| crystal | space group | functional | remark | formation enthalpy [eV per atom] |
|---|---|---|---|---|
| Co4NiAl5 | P4/m | PW91 | doubtful: it includes the strain energy of another functional's geometry | -0.59 |
| monoclinic Nb1 S4 Se4 W3 | Pm, monoclinic | PBE+D3(BJ) | - | -0.81 |
| tetragonal Hf2 O6 Sn1 Sr1 | P4/mmm, tetragonal | SevenNet-0 (machine-learned potential) | - | -2.93 |
| GaAl2As3 | Imm2 | PET-OMAD-S (machine-learned potential) | - | -0.39 |
| GaAlSeS | P3m1 | r2SCAN+D3(BJ) | - | -0.84 |
| cubic Nb1 O6 Pb2 Sn1 | Fm-3m, cubic | MACE-MPA-0 (machine-learned potential) | - | -1.77 |
| orthorhombic Mn2 O9 Sr1 Ta2 | Cmc2₁, orthorhombic | PBE+U | - | -2.86 |
| YSc5N6 | P-3m1 | DFT-PBE | doubtful: it includes the strain energy of another functional's geometry | -2.09 |
| tetragonal O4 Sc1 Ta1 | P-4m2, tetragonal | LAK | - | -3.41 |
| monoclinic O6 Si2 Sn1 | C2, monoclinic | vdW-DF-cx | doubtful: it includes the strain energy of another functional's geometry | -2.29 |
| hexagonal Co2 Ni1 Pd1 | P-6m2, hexagonal | LAK | doubtful: it includes the strain energy of another functional's geometry | 0.11 |
| tetragonal ordered GaP₀.₂Sb₀.₈ | I-4, tetragonal | r2SCAN+D3(BJ) | doubtful: it includes the strain energy of another functional's geometry | -0.26 |
| rhombohedral ordered InP₀.₅As₀.₅ | R3m, rhombohedral | DFT-PBE | - | -0.23 |
| MgCuO2 | P-6m2 | DFT-r2SCAN | - | -1.76 |
| Ba2SrTi3O9 | Pmm2 | DFT-PBEsol | doubtful: it includes the strain energy of another functional's geometry | -3.22 |
| orthorhombic Mo3 S8 Sn1 | Pmm2, orthorhombic | PBE+D3(BJ) | - | -0.66 |